We ran r2SCAN on ScPtZn in P31m and found that its unit-cell parameter a is 7.019 Å and its c-axis lattice parameter is 3.643 Å.